Simulation summary

r2SCAN run on reduced-density amorphous InGaZnO4 (ρ = 5.24 g cm⁻³), O atom (bonded to 2 In and 2 Zn; 3.32 Å from the defect) at an O vacancy (charge +2; the missing O was bonded to 2 In and 2 Zn; nearest metals Zn at 2.3 Å, In at 2.5 Å, Zn at 3.1 Å, Ga at 3.3 Å and In at 3.3 Å) (remark: such values missed their lab check; a learned potential made the glass) finished: ¹⁷O quadrupolar coupling constant C_Q = 2.87 MHz, asymmetry η_Q of the quadrupole coupling tensor = 0.10